Calculated properties

| Crystal | Space group | Theory | Remark | Energy of mixing ΔE_mix (reference states: Hf3Co2Si3 and Hf3Ni2Si3, both in space group Cmcm) [meV/atom] |
|---|---|---|---|---|
| NiCo3Hf6Si6 | Cm | DFT (LDA) | doubtful: it includes the strain energy of another functional's geometry | 1.257 |